[r2SCAN ΔSCF on r2SCAN+rVV10 geometries] (101) face of alpha-cristobalite SiO2 carrying 4.9 hydroxyls per square nanometre as single silanols, Si atom (in C6H18SbSi2Zn; bonded to 3 C and Sb; one of 2 alike) of the adsorbed product of the step O-ZnCl* + Sb(SiMe3)3 → O-Zn(Sb(SiMe3)2)* + SiMe3Cl (earlier: ZnCl2 binds at O-H and loses Cl as HCl), at a coverage of 0.61/nm² (remark: not checked against measurements; the product may have lower forms): initial-state part of the Si 2p3/2 shift (relative to Si bonded to 3 C and Sb in gaseous Sb(SiMe3)3) = 0.58 eV
[r2SCAN ΔSCF on r2SCAN+rVV10 geometries] clean hexagonal La2O3(0001), Si atom (bonded to N and 3 C) of intact adsorbed SiMe3(NMe2), at a coverage of 0.83/nm² (remark: not checked against measurements): initial-state term of the Si 2p3/2 core-level binding-energy shift relative to Si with one N and 3 C neighbours in gaseous dimethylaminotrimethylsilane = 0.68 eV
[r2SCAN ΔSCF on r2SCAN+rVV10 geometries] (100)-oriented Si0.5Ge0.5 with a bare surface (tilted dimers, p(2×2) superstructure), surface Si atom (bonded to Si and Ge, and to O of the adsorbate; 0.7 Å below the adsorbate-free surface's top heavy atom) beside reacted N2O (split into N2 (with no bond to the surface) and O (on Si)), at a coverage of 0.82/nm² (remark: one random arrangement of the alloy; other products may be lower): initial-state component of the Si 2p3/2 binding energy shift with respect to the substrate line = 0.98 eV
[r2SCAN ΔSCF on r2SCAN+rVV10 geometries] β-Si3N4(0001) with 6.0 NH2 and 6.0 NH per nm², Si atom (in Cl4Si2; bonded to Cl and Si, and to N of the surface) of the adsorbed product of the step N-Si(SiCl3)Cl2* + H → N-Si(SiCl3)Cl* + HCl (earlier: Si2Cl6 binds at N-H and loses Cl as HCl; SiCl3 = trichlorosilyl), coverage 0.67 per nm² (remark: not checked against measurements; the product may have lower forms): initial-state contribution to the Si 2p3/2 core-level shift relative to Si bonded to 3 Cl and Si in gas-phase Si2Cl6 = -2.43 eV